Computed values

rVV10 gives the neutral tungsten vacancy (next to 3 Se and 3 Te) in ordered W₀.₇₅Mo₀.₂₅Se₁.₂₅Te₀.₇₅ [P1, no. 1] (24-atom supercell) (remark: doubtful: it relaxed to a cell whose proportions differ from the given one's by over 8%) a theoretical E_LUMO − E_HOMO of 0.074 eV.
PBEsol predicts that an ilmenite-type MnNaCl₃(0001) slab (12.3 Å thick) has a theoretical band-gap energy of 1.99 eV.
PBEsol predicts that a BaSbAsO₆(11-20) slab [P312, no. 149] (10.3 Å thick) has a surface formation energy of 0.87 J/m^2.
PET-OMAD-S (machine-learned potential) predicts that the (10-10) surface of TaAu5 [P-62m] (8.5 Å film) has a surface formation energy of 1.50 J/m^2.
HSE06 gives the neutral indium vacancy (site 2 of 6) in ordered In₀.₇₅Al₀.₂₅As [Cm, no. 8] (48-atom supercell) (remark: doubtful) a total spin magnetic moment of the cell of 1 Bohr magnetons.
r2SCAN gives palladium replacing silicon (9-fold site) in Ta₅Si₃ [Fmmm, no. 69] (1 out of 12) a D(E) averaged from about 0.4 eV below to about 0.4 eV above E_F of 0.300 states/eV per atom.
r2SCAN gives ordered PtPd₅As₀.₅P₀.₅ [I4/mmm, no. 139] a mass density of 12.02 g/cm³, a mean NN distance of 2.520 Å, a cell length a of 5.567 Å, a c-axis length of 13.90 Å, a mean separation ⟨d⟩ between arsenic and its 8 closest neighbors of 2.467 Å and a mean separation ⟨d⟩ between phosphorus and its 8 closest neighbors of 2.409 Å.
PBEsol gives the (110) surface of Sc3MnNi2 [P4/mmm] (6.6 Å film) a total magnetic moment per atom of 0.46 μ_B/atom.